Calculated properties

MoWV8 (space group P-1); r2SCAN+SOC (remark: doubtful: it includes the strain energy of another functional's geometry); energy of mixing from MoV4 and WV4 in the I4/m structure: 1.016 meV/atom